Calculated properties

r2SCAN+U predicts that MgV3O7 (Pnma) has an elastic stiffness constant C11 of 111 GPa, an elastic stiffness constant C12 of 53.1 GPa, an elastic stiffness constant C13 of 29.8 GPa, an elastic stiffness constant C22 of 251 GPa, an elastic stiffness constant C23 of 24.7 GPa and an elastic stiffness constant C33 of 176 GPa.

r2SCAN+rVV10 gives CsLaS2 (R-3m) a magnitude of the La quadrupole coupling constant of 32.9 MHz, a highest La NQR frequency of 7.04 MHz, an electric field gradient (EFG) Vzz at sulfur nuclei of 0.26 ×10²¹ V/m², an asymmetry parameter η of the S EFG tensor of 0.00, a magnitude of the S quadrupole coupling constant of 0.432 MHz and a highest S NQR frequency of 0.216 MHz.

DFT-r2SCAN gives Fr₃PbHg₂F₉ (P3̄m1) a heat of formation of -2.34 eV/atom.

r2SCAN+U predicts that AgNiO(AsO₄) (P1̄) has a heat of formation of -0.92 eV/atom.

r2SCAN shifted to the HSE06 gap gives zinc-blende AlAs (F4̄3m) an α at 589 nm (direct transitions only) of 0.00 per μm and a limiting efficiency of a 0.5-micrometre-thick solar cell based on the direct absorption spectrum of 3.6 %.

DFT-r2SCAN predicts that Na₂Sr₃PuO₆ (C2/m) has a net spin moment of 0.00 μB/atom.

DFT-r2SCAN predicts that Pd6Zn2Bi (C2/m) has a NN Pd–Zn separation of 2.56 Å and a NN Pd–Bi separation of 2.77 Å.

DFT-r2SCAN gives Ca₃Ag₄Sn₄ (Immm) a calculated band gap Eg of 0.00 eV.

DFT-r2SCAN predicts that Mg3Rh4Al (R-3m) has a heat of formation of -0.68 eV/atom.

DFT-r2SCAN predicts that Sn₂P₂S₆ (R3̄) has a r2SCAN band gap without spin-orbit coupling of 1.69 eV.

DFT-r2SCAN gives NbPt3Zn2 (P4/mmm) a NN Pt–Zn separation of 2.65 Å and a NN Nb–Pt separation of 2.82 Å.

DFT-r2SCAN gives La₅Au₂Bi (I4/mcm) a bulk modulus B of 50 GPa.